First-principles data

1. Tl4SrTe3 (space group I4/mcm), temperature: 600, bands: hse06, carriers: holes, doping: 19: AMSET without the carriers' screening of phonons (r²SCAN's bands fitted to HSE06's, with spin-orbit coupling) AMSET-predicted Seebeck coefficient α at nh = 10¹⁹ cm⁻³ and T = 600 K 198 uV/K, p-type PF_max (AMSET, 600 K) 3.2 μW/(cm K²), AMSET best-axis power factor S²σ at optimal hole doping at 600 K 4.6 μW/(cm K²), p-type power factor anisotropy at 600 K (AMSET, best-axis peak over worst-axis value at the same doping) 5.1, peak p-type ZT at 600 K with an assumed lattice thermal conductivity 0.15
2. stannite ZnCu2SiTe4, temperature: 600, bands: hse06, carriers: holes, doping: 19: AMSET without the carriers' screening of phonons (r²SCAN's bands fitted to HSE06's, with spin-orbit coupling) AMSET-predicted Seebeck coefficient α at nh = 10¹⁹ cm⁻³ and T = 600 K 346 uV/K, p-type PF_max (AMSET, 600 K) 30.7 μW/(cm K²), AMSET best-axis power factor S²σ at optimal hole doping at 600 K 31.0 μW/(cm K²), p-type power factor anisotropy at 600 K (AMSET, best-axis peak over worst-axis value at the same doping) 1.0, peak p-type ZT at 600 K with an assumed lattice thermal conductivity 1.04
3. Sr2GeI2 (space group No. 11), temperature: 600, bands: hse06, carriers: holes, doping: 19: AMSET without the carriers' screening of phonons (r²SCAN's bands fitted to HSE06's, with spin-orbit coupling) AMSET-predicted Seebeck coefficient α at nh = 10¹⁹ cm⁻³ and T = 600 K 430 uV/K, p-type PF_max (AMSET, 600 K) 2.8 μW/(cm K²), AMSET best-axis power factor S²σ at optimal hole doping at 600 K 5.3 μW/(cm K²), p-type power factor anisotropy at 600 K (AMSET, best-axis peak over worst-axis value at the same doping) 27.7, peak p-type ZT at 600 K with an assumed lattice thermal conductivity 0.16
4. TlSe-type TlInS2 (space group I4/mcm), temperature: 600, bands: hse06, carriers: holes, doping: 19: AMSET without the carriers' screening of phonons (r²SCAN's bands fitted to HSE06's, with spin-orbit coupling) AMSET-predicted Seebeck coefficient α at nh = 10¹⁹ cm⁻³ and T = 600 K 330 uV/K, p-type PF_max (AMSET, 600 K) 2.6 μW/(cm K²), AMSET best-axis power factor S²σ at optimal hole doping at 600 K 3.3 μW/(cm K²), p-type power factor anisotropy at 600 K (AMSET, best-axis peak over worst-axis value at the same doping) 2.7, peak p-type ZT at 600 K with an assumed lattice thermal conductivity 0.14
5. Nb2Au3Cu3Se8 (space group No. 160), temperature: 600, bands: hse06, carriers: holes, doping: 19: AMSET without the carriers' screening of phonons (r²SCAN's bands fitted to HSE06's, with spin-orbit coupling) AMSET-predicted Seebeck coefficient α at nh = 10¹⁹ cm⁻³ and T = 600 K 484 uV/K, p-type PF_max (AMSET, 600 K) 30.9 μW/(cm K²), AMSET best-axis power factor S²σ at optimal hole doping at 600 K 34.1 μW/(cm K²), p-type power factor anisotropy at 600 K (AMSET, best-axis peak over worst-axis value at the same doping) 1.4, peak p-type ZT at 600 K with an assumed lattice thermal conductivity 1.17
6. ordered Hg0.25Cd0.5Zn0.25Sb (space group No. 24): AMSET without the carriers' screening of phonons (r²SCAN's bands fitted to HSE06's, with spin-orbit coupling) AMSET-predicted Seebeck coefficient α at nh = 10¹⁹ cm⁻³ and T = 600 K 426 uV/K, 1/τ_POP (holes, pure crystal, 600 K) 46.5 per ps, POP share of the total hole scattering rate at 600 K (pure crystal) 48 %
7. Ga2Te3 (space group Cc), temperature: 600, bands: hse06, carriers: holes, doping: 19: AMSET without the carriers' screening of phonons (r²SCAN's bands fitted to HSE06's, with spin-orbit coupling) AMSET-predicted Seebeck coefficient α at nh = 10¹⁹ cm⁻³ and T = 600 K 298 uV/K, AMSET best-axis power factor S²σ at optimal hole doping at 600 K 13.2 μW/(cm K²), p-type power factor anisotropy at 600 K (AMSET, best-axis peak over worst-axis value at the same doping) 3.6